DFT results

Q: What does r2SCAN+D3(BJ) give for ordered In₀.₅Ga₀.₅S₀.₅Te₀.₅ (R3m)?
A: The me* is 0.15 m_e.

Q: What does r²SCAN give for NbPtCu4 (F-43m)?
A: The density of electronic states g(E) within roughly 0.2 eV on either side of the Fermi level is 0.565 states/eV per atom.

Task: estimate the PBEsol+DMFT result for CuCo5 (Cmmm) (+0.75% biaxial strain in the (100) plane).
Answer: largest lasting magnetic moment of any d shell in the paramagnetic regime 1.267 Bohr magnetons, largest instantaneous d-electron local moment 1.739 Bohr magnetons and quasiparticle mass enhancement 3.052

Task: estimate the r2SCAN+rVV10 result for C10H22MnN4O16P4 (P-1) (at 5 GPa).
Answer: calculated bandgap 2.7 eV

Q: What does r²SCAN give for CsNa₂TaSe₄ (I4̄2m) (on the lattice of CsNa2VSe4)?
A: The calculated smallest valence-to-conduction band gap at the same k-point is 2.390 eV.

Q: What does WC give for NiAg₇ (I4/mmm)?
A: The calculated bandgap is 0.0 eV.

Task: estimate the HSE result for Hg4SnTe4Se (Cm).
Answer: calculated smallest valence-to-conduction band gap at the same k-point 0.960 eV

Q: What does revTPSS give for SnSb3 (Pmm2) (remark: doubtful: it relaxed to a cell whose proportions differ from the given one's by over 8%)?
A: The formation enthalpy is 0.0 eV atom⁻¹.